DFT results

[r²SCAN] monoclinic Ga7BN8 in Pm: conduction-band effective mass = 0.22 m_0
[EAM (force field)] cubic NiPd in Pm-3m: cell volume per atom = 13 Å³/atom
[GW (G0W0 from PBE)] monoclinic B3N2As in Cm: calculated lowest direct bandgap = 2.161 eV
[PBEsol] orthorhombic Sr2BiTaO6 in Amm2, +1.5% shear strain between [001] and [100]: strain energy = 0.091 meV/atom, shearing stress = 0.118 GPa
[PBE] orthorhombic Zr3Ge3N8 in Imm2, +2% uniaxial strain along [001]: calculated electronic band gap = 0.8 eV
[Stillinger-Weber (force field)] trigonal ordered HgS0.75Se0.25 in P3m1: lowest q = 0 optical phonon frequency ν_opt (minus sign if imaginary) = 35.08 cm^-1
[WC] zirconium dibromide, 2D sheet: direction-averaged hole mass mh (harmonic mean) = 0.934 m_0
[PBE] Ga3AlO6 in Cm, at 10 GPa: longest Ga–neighbour distance in the first coordination sphere = 2.050 Å, ΔV/V0 = -5.398 %